Computed values

Gd4NS3Cl3 (space group P63mc)
functional: r2SCAN
volume: 22.0 Å³ per atom

monoclinic Bi$_{4}$Al$_{7}$CrO$_{18}$ (space group P2)
functional: r2SCAN+U
volume: 12.1 Å³ per atom

tetragonal Ba$_{2}$Ca$_{2}$P$_{2}$S (space group I4/mmm)
functional: r2SCAN+rVV10
volume: 30.9 Å³ per atom

Ti3IrS6 (space group R-3)
functional: r2SCAN
volume: 17.1 Å³ per atom

trigonal La$_{3}$Al$_{4}$Ge$_{6}$ (space group P$\bar{3}$m1)
functional: r2SCAN
volume: 22.9 Å³ per atom

La4GaBiN (space group Cmcm)
functional: r2SCAN+rVV10
volume: 29.4 Å³ per atom

rhombohedral Sc$_{4}$Ni$_{2}$RuIn (space group R$\bar{3}$m)
functional: r2SCAN
volume: 17.6 Å³ per atom

monoclinic CsTlCuCl$_{6}$ (space group C2)
functional: r2SCAN+rVV10
volume: 31.5 Å³ per atom

monoclinic Ba4I4Pd (space group C2/m, monoclinic)
functional: r2SCAN+rVV10
volume: 44.8 Å³ per atom

SrRh6SiSb3 (space group P-6m2)
functional: r2SCAN
volume: 17.4 Å³ per atom

K8BeZr6Cl20 (space group Fm-3m)
functional: r2SCAN+rVV10
volume: 26.1 Å³ per atom

monoclinic BaSb$_{2}$F$_{8}$ (space group C2/m)
functional: r2SCAN+rVV10
volume: 15.4 Å³ per atom

SrMnAl9 (space group P63/mmc)
functional: r2SCAN
volume: 18.2 Å³ per atom

tetragonal Rb$_{2}$MnSiTe$_{4}$ (space group I$\bar{4}$2m)
functional: r2SCAN+rVV10
volume: 33.8 Å³ per atom

monoclinic CsKCuCl$_{4}$ (space group P2$_{1}$/m)
functional: r2SCAN+U+rVV10
volume: 28.8 Å³ per atom

trigonal HfZr$_{3}$Ge$_{2}$C$_{2}$ (space group P3m1)
functional: r2SCAN
volume: 16.4 Å³ per atom

Ag3Au4Sn (space group I4/mmm)
functional: r2SCAN
volume: 18.1 Å³ per atom

rhombohedral GaF$_{3}$·3H$_{2}$O (space group R3m)
functional: r2SCAN+rVV10
volume: 8.6 Å³ per atom

rhombohedral KCePo$_{2}$ (space group R$\bar{3}$m)
functional: r2SCAN+rVV10
volume: 40.1 Å³ per atom

tetragonal Zr$_{4}$NiSi (space group I422)
functional: r2SCAN
volume: 18.9 Å³ per atom

Zr8Rh3Ag (space group P4/mmm)
functional: r2SCAN
volume: 19.8 Å³ per atom

tetragonal BaCa$_{2}$La (space group P4/mmm)
functional: r2SCAN
volume: 46.8 Å³ per atom

tetragonal Tl$_{2}$HgSiTe$_{4}$ (space group I$\bar{4}$2m)
functional: r2SCAN+rVV10
volume: 31.4 Å³ per atom

orthorhombic TlUSbO$_{6}$ (space group Imma)
functional: r2SCAN
volume: 17.4 Å³ per atom